First-principles data

Task: estimate the r2SCAN+rVV10 result for a surface Mo atom (bonded to 2 O and 10 Mo; 1.1 Å below the surface's top heavy atom; one of 8 alike) of 0.5 ML O(3-fold hollow)/Mo(110)-(2×1).
Answer: shortest bond length Mo-O 2.04 Å, longest bond length Mo-O 2.05 Å, shortest bond length Mo-Mo 2.60 Å and longest bond length Mo-Mo 3.17 Å